Q: What does DFT-PBEsol give for trigonal ordered Al0.25Ga0.75P0.75Sb0.25 (P3m1, trigonal)?
A: The modulus of rigidity (Hill average) is 38.89 GPa, the VRH-averaged elastic modulus E is 99.06 GPa, the c11 is 126.0 GPa, the c12 is 51.99 GPa, the c13 is 35.63 GPa and the c33 is 158.1 GPa.

Q: What does DFT-r2SCAN give for monoclinic ordered BeZn0.5Cd0.5S2 (Pm, monoclinic) (in the unit cell of Be2ZnCdSe4)?
A: The theoretical bandgap is 2.5 eV.

Q: What does DFT-HSE06 give for Ba2Ag2AsSb (P-6m2)?
A: The theoretical bandgap is 0.4 eV.

Q: What does DFT-PBEsol give for trigonal ordered In0.5Ga0.5As0.5Sb0.5 (P3m1, trigonal) (remark: doubtful: two programs disagree under PBEsol)?
A: The lattice thermal conductivity at 300 K, averaged over x, y and z is 6.146 W m⁻¹ K⁻¹, the phonon thermal conductivity perpendicular to the c-axis at 300 K is 6.640 W m⁻¹ K⁻¹, the κ_L along the c axis at 300 K is 5.158 W m⁻¹ K⁻¹ and the isotropic average of the lattice thermal conductivity tensor at 300 K in the absence of isotopic disorder is 6.173 W m⁻¹ K⁻¹.

Q: What does DFT-PBEsol give for tetragonal Ba-In compound Ba2In (I4/mcm, tetragonal)?
A: The frequency of the lowest Γ-point optical mode (negative values denote imaginary frequencies) is -48.97 cm-1.

Q: What does DFT-r2SCAN give for tetragonal Pd-Au compound PdAu3 (I4/mmm, tetragonal)?
A: The room-temperature resistivity is 3 micro-ohm cm.

Q: What does DFT-PBEsol give for trigonal Eu2O2Se (P-3m1, trigonal) (-3% uniaxial strain parallel to [11-20])?
A: The net magnetization is 2.4 μB per atom.

Q: What does DFT-r2SCAN give for vanadium aluminum carbide MAX phase (-2% uniaxial strain parallel to [11-20])?
A: The density of electronic states g(E) within roughly 0.2 eV on either side of the Fermi level is 0.530 states/eV per atom, the total energy per atom referenced to zero strain is 4.885 meV per atom and the uniaxial tensile stress (negative in compression) is -6.558 GPa.

Q: What does DFT-HSE06 give for tetragonal barium nickel lead oxide (BaNi2Pb2O7) (I4/mmm, tetragonal) (remark: not the ground state)?
A: The formation energy from the elements is -1.3 eV per atom.

Q: What does r2SCAN+D4 give for monoclinic silver metaphosphate (C2/m, monoclinic)?
A: The theoretical direct band gap is 1.275 eV.

Task: estimate the HSE12 result for trigonal ordered Ga2BiAs0.5Sb0.5 (P3m1, trigonal).
Answer: theoretical bandgap 0.0 eV

Task: estimate the mBEEF result for tetragonal titanium tantalum germanide (TiTaGe) (P4/nmm, tetragonal).
Answer: volume per atom 17 Å³/atom